Q: What does r2SCAN+U give for orthorhombic Mo1 O6 Sr2 V1 [Pmmm, #47]?
A: The average QTAIM atomic volume of Sr is 15.8 Å^3, the average QTAIM atomic volume of V is 7.1 Å^3, the average QTAIM atomic volume of Mo is 9.4 Å^3 and the average QTAIM atomic volume of O is 12.4 Å^3.

Q: What does r2SCAN+rVV10 give for KAgPuCl5 [C2/c]?
A: The magnetization is 0.25 T.

Q: What does r2SCAN+U give for triclinic O12 Pb1 Pu3 Tl2 [P1̄, #2]?
A: The oxygen 2p occupation number per atom is 4.4 and the VBM-referenced center of mass of the occupied O 2p partial DOS is -2.48 eV.

Task: estimate the r2SCAN+rVV10 result for Cs2EuI4 [I4/mmm].
Answer: hole effective mass in the ab plane 21 m_0

Q: What does r2SCAN give for monoclinic Ag2 Au2 La1 [C2/m, #12]?
A: The ΔH_f is -0.46 eV/atom.

Q: What does r2SCAN give for Mg2NiAl3 [P63/mmc]?
A: The product of resistivity and electron mean free path along the least favourable axis is 17.6 ×10⁻¹⁶ Ω m².

Task: estimate the r2SCAN result for monoclinic Ba3 Ca1 O9 Sb2 [C2/c, #15].
Answer: m*_DOS (electrons) 0.46 m_0, conduction band effective density of states N_c at 300 K 7.9e+18 cm⁻³, spacing of the two lowest CBs 0.59 eV, effective mass of a hole (m*_h) 6.9 m_0, hole DOS effective mass 6.5 m_0 and effective density of states in the valence band at 300 K 4.2e+20 cm⁻³

Task: estimate the r2SCAN result for Mg3(BO3)(OH)2F [Pm].
Answer: nearest-neighbour bond length d(H–O) 0.96 Å, nearest-neighbour bond length d(B–O) 1.39 Å, nearest-neighbour bond length d(Mg–O) 1.98 Å and nearest-neighbour bond length d(Mg–F) 1.99 Å

Task: estimate the r2SCAN result for TbPt2Si2 [I4/mmm].
Answer: nearest-neighbour spacing d(Si–Si) 2.33 Å, nearest-neighbour bond length d(Pt–Si) 2.45 Å and nearest-neighbour bond length d(Tb–Si) 3.17 Å

Task: estimate the HSE06 result for trigonal As1 Ir1 O6 Zn1 [P3̄1c, #163].
Answer: maximum absolute local magnetic moment on Ir (atomic-sphere integration) 0.77 μB and maximum absolute local magnetic moment on O (atomic-sphere integration) 0.14 μB

Task: estimate the r2SCAN+rVV10 result for monoclinic C₁₈H₆S₃ [P2₁, #4].
Answer: V/N 11.0 Å^3/atom

Q: What does r2SCAN give for full-Heusler LiIrGa₂?
A: The spectral position of the reflectivity minimum is 560 nm and the reflectivity at the bottom of the spectral dip is 36 %.

Q: What does r2SCAN give for monoclinic La1 Pd2 Sn2 [P2₁/m, #11]?
A: The 450 nm reflectance is 31 %, the 550 nm reflectance is 53 %, the 633 nm reflectance is 57 % and the 650 nm reflectance is 57 %.

Task: estimate the r2SCAN+U result for trigonal Co1 Fe1 O6 Sb1 [P3̄1c, #163].
Answer: electron effective mass 1.20 m_0

Task: estimate the r2SCAN result for monoclinic Cs1 F6 K3 Rb2 [C2/m, #12].
Answer: nearest-neighbour bond length d(K–F) 2.63 Å, nearest-neighbour bond length d(Rb–F) 2.80 Å and nearest-neighbour bond length d(Cs–F) 2.90 Å

Q: What does r2SCAN give for orthorhombic Cu8 In2 Zn1 [Immm, #71]?
A: The σ_abs/V for a small spherical nanoparticle in water at λ = 400–700 nm is 26 μm²/μm³ and the σ_abs/V for a small spherical nanoparticle in water at λ = 700–1350 nm is 1.4 μm²/μm³.

Q: What does HSE06 give for orthorhombic B3 Ge1 [Imma, #74]?
A: The calculated E_gap is 2.35 eV.

Task: estimate the r2SCAN+rVV10 result for monoclinic Ho1 La2 Na3 Se6 [C2/m, #12].
Answer: average QTAIM atomic volume of Na 9.8 Å^3, average QTAIM atomic volume of La 21.8 Å^3, average QTAIM atomic volume of Ho 16.2 Å^3 and average QTAIM atomic volume of Se 39.1 Å^3

Q: What does r2SCAN give for orthorhombic La1 Pt1 [Cmcm, #63]?
A: The rigidity modulus is 21.4 GPa, the Young modulus is 59.5 GPa, the transverse contraction ratio is 0.39, the calculated density is 11 g/cm^3, the bulk modulus of elasticity is 89.3 GPa and the universal anisotropy index (5G_V/G_R + K_V/K_R − 6) is 0.71.

Task: estimate the HSE06 result for monoclinic Ba1 Cu1 S4 Th1 [P2₁/m, #11].
Answer: calculated band gap with SOC 0.00 eV

Q: What does r2SCAN+U shifted to the HSE06 gap give for rhombohedral In2 Mn1 O6 Ti1 [R3, #146]?
A: The static refractive index n(0) is 2.14, the ε_inf is 4.59, the refractive index at 589 nm is 2.23, the long-wavelength refractive-index anisotropy is 0.069, the birefringence at 589 nm is 0.079 and the direct absorption onset at α = 1 μm⁻¹ is 2.96 eV.

Q: What does r2SCAN shifted to the HSE06 gap give for monoclinic F5 Ir1 Rb1 [C2/c, #15]?
A: The calculated offset of the absorption onset above the band gap is 0.50 eV, the direct absorption onset at α = 10 μm⁻¹ is 3.79 eV, the direct optical absorption coefficient α at λ = 589 nm is 0.00 per μm and the maximum theoretical PV efficiency for a 0.5-micrometer-thick absorber (direct absorption only) is 5.2 %.

Task: estimate the r2SCAN result for tetragonal Hf1 Mo2 Ta1 [P4/mmm, #123].
Answer: average QTAIM charge of Hf 1.07 e, average QTAIM charge of Ta 0.52 e and average QTAIM charge of Mo -0.80 e

Q: What does r2SCAN+rVV10 give for monoclinic As3 Bi4 Te1 [Pm, #6]?
A: The arsenic 4p occupation number per atom is 3.6, the occupied As 4p band center relative to the Fermi level is -3.21 eV, the tellurium 5s occupation number per atom is 1.9, the occupied Te 5s band center relative to the Fermi level is -11.81 eV, the tellurium 5p occupation number per atom is 4.3 and the occupied Te 5p band center relative to the Fermi level is -3.44 eV.